4H-SiC (P63mc), F on C's site next to Si on C's site, 4H polytype, charge +3, on the C site with 4 Si at 1.89 Å, atom: Si with 4 Si at 2.13 to 2.20 Å, part of the defect / PBEsol ΔSCF on r²SCAN geometries (remark: such values missed their lab check; the frozen core may make Si's shifts 10 to 20% too large) / core-level Si 2p binding-energy shift (relative to the mean over Si's sites in the perfect crystal) -1.41 eV